Simulation summary

Q: What does PBEsol ΔSCF on r2SCAN+rVV10 geometries give for a C atom (bonded to N and 2 C, and to Ir of the surface; one of 2 alike) of intact adsorbed benzotriazole on bare Ir(111) (coverage 0.98 per nm²) (remark: its lab check passed, but had no case like this)?
A: The C 1s binding energy (referenced to the Fermi level, calibrated to one measured line) is 285.44 eV.

Q: What does r2SCAN give for Zn in an interstitial position in Si (charge state 0) (remark: such values missed their lab check; one k-point can split like atoms by about 0.3 eV; the frozen core may make Si's shifts 10 to 20% too large)?
A: The initial-state Si 2p core-level binding-energy shift relative to the perfect crystal, averaged over 4 atoms 2.5 Å from the defect center is 0.32 eV, the initial-state Si 2p core-level binding-energy shift relative to the perfect crystal, averaged over 3 atoms 2.7 Å from the defect center is 0.25 eV, the initial-state Si 2p core-level binding-energy shift relative to the perfect crystal, averaged over 3 atoms 2.8 Å from the defect center is 0.24 eV and the initial-state Si 2p core-level binding-energy shift relative to the perfect crystal, averaged over 5 atoms 4.5 Å from the defect center is 0.05 eV.

Task: estimate the optB88-vdW//rev-vdW-DF2 result for loss of one Br atom from adsorbed SiBr3I to the surface, forming SiBr2I* and Br*, on Si-terminated NbSi2(10-12) (remark: the same calculation in rev-vdW-DF2 missed its lab check; only an estimate, as no saddle converged).
Answer: E_TS − E_IS, with the adsorbed reactant as initial state 0.38 eV and transition-state energy referenced to the vapour-phase reactant -0.37 eV

Task: estimate the CCSD(T)//ωB97X-D3(BJ) result for the gas-phase dissociation PdMe → Pd + CH3 (remark: not checked against measurements).
Answer: BDE at 0 K 1.90 eV

Task: estimate the rev-vdW-DF2 result for the reaction SiCl* → Cl* + Si* on Si-terminated TaSi2(10-12) (remark: not checked against measurements).
Answer: reaction energy with each species adsorbed separately -0.10 eV

Q: What does HSE06 + one-dimensional multiphonon theory give for W in an interstitial position in 4H-SiC (P63mc) (M_tot = 1 μ_B at q = +1, M_tot = 0 μ_B at q = 0) (remark: other routes probably dominate; such values missed their lab check badly, and real capture can be far faster)?
A: The σ_n(T = 300 K) for direct multiphonon capture of an electron at a defect of charge +1 is 1.6e-18 cm², the σ_n(T = 150 K) for direct multiphonon capture of an electron at a defect of charge +1 is 1.6e-18 cm², the σ_n(T = 450 K) for direct multiphonon capture of an electron at a defect of charge +1 is 2.2e-18 cm², the direct multiphonon electron capture coefficient at room temperature for the defect in charge state +1 is 3.1e-11 cm³/s and the thermal activation energy of σ_n near 300 K, electron capture at q = +1 is 0.01 eV.

Task: estimate the r2SCAN+rVV10 result for an isolated slab with 5 metal-atom layers built from bulk ferroelectric Pca21 ZrO2 in the (111) orientation (polar axis [001], NH occupying surface O sites at a coverage of 4 per 46 Å² on each face) (remark: not checked against measurements).
Answer: average M–O_4c bond length on the negative polar face 2.17 angstrom and average partial charge (Bader) of O with cation coordination number 4 at the negative polar surface -1.35 e

Q: What does r2SCAN give for bcc W(100) with 3.7 O atoms per nm², deposited at random and annealed (mean of 2 samples, 161 Å² surface cell) (remark: the bare face reconstructs in this cell)?
A: The average W-O bonding distance, added atoms to substrate atoms is 1.94 angstrom.

Q: What does r2SCAN ΔSCF on r2SCAN+rVV10 geometries give for an As atom (bonded to 3 C) of gaseous trimethylarsine (AsMe3) (free molecule) (remark: its lab check passed, but lacked some of these elements; its calibration, in a metal, may not carry over)?
A: The As 3d5/2 core-electron binding energy (CEBE) relative to vacuum after calibration to a single measured line is 47.71 eV.

Q: What does r2SCAN+rVV10 give for In,Nb-codoped polar orthorhombic ZrO2 (Pca2₁) with 6.25% In and 6.25% Nb on the cation sites (fully relaxed, single Zr28In2Nb2O64 SQS) (remark: not checked against measurements)?
A: The polycrystalline bulk modulus in the Hill approximation is 202 GPa and the polycrystalline shear modulus in the Hill approximation is 105 GPa.

Task: estimate the ωB97M-V//ωB97X-D3(BJ) result for the gas-phase dissociation Co(CO)(NO)(OH2)⁺ → Co(NO)(OH2)⁺ + CO (remark: not checked against measurements; spin-contaminated; a ground state's spin is unsure).
Answer: energy of dissociation at 0 K 0.88 eV

Q: What does LAK on r2SCAN geometries give for an O atom (neighbours Zn at 1.99 Å (which has 4 O), In at 2.05 Å (5 O), In at 2.12 Å (5 O); 3.88 Å from the defect) at an O vacancy holding two H (charge 0; as two H on metals; the missing O was bonded to 1 In and 3 Zn; nearest metals Zn at 2.0 Å, Zn at 2.1 Å, In at 2.4 Å, Zn at 2.6 Å and Zn at 2.6 Å) in amorphous In-Zn-O with In:Zn = 1:5 (remark: such values missed their lab check; a learned potential made the glass; the sign means little, as η is near 1)?
A: The ¹⁷O quadrupolar coupling constant C_Q is -4.21 MHz and the EFG asymmetry parameter η is 0.94.

Q: What does ωB97X-D3(BJ) give for gaseous IrO2Br2⁻ (singlet, anion of: dibromodioxoiridium)?
A: The Hirshfeld partial charge on iridium is 0.33 e, the Hirshfeld charge on each O atom is -0.29 e and the Hirshfeld charge on each Br atom is -0.38 e.

Q: What does harmonic transition-state theory on RPBE//rev-vdW-DF2 give for the reaction SiHCl3* → SiHCl2* + Cl* on Co/Si-terminated CoSi2(110) (remark: it probably has a faster way to split; the reactant is unbound in this method, so this means little)?
A: The base-10 logarithm of the forward reaction rate constant in s⁻¹ at 200 °C is 5.2, the base-10 logarithm of the forward reaction rate constant in s⁻¹ at 300 °C is 6.4 and the base-10 logarithm of the forward reaction rate constant in s⁻¹ at 400 °C is 7.2.

Q: What does PBEsol give for La-doped wurtzite Al0.75Sc0.25N with La on 8.33% of cation sites ((0001) film, ε_xx = ε_yy = +2%, single SQS cell (Al32Sc12La4N48)) (remark: not checked against measurements)?
A: The cell parameter a is 3.363 angstrom and the c-axis lattice parameter is 4.955 angstrom.

Task: estimate the HSE06 result for Zr on Si's site in zinc-blende GeSi (F-43m) (ordered model, neutral, Zr relaxed off the site) (remark: from a small supercell, whose images affect the defect strongly).
Answer: Zr self-force constant along the softest principal axis 4.7 eV/Å², middle eigenvalue of the on-site force-constant matrix of Zr 16.4 eV/Å² and largest eigenvalue of the on-site force-constant matrix of Zr 16.4 eV/Å²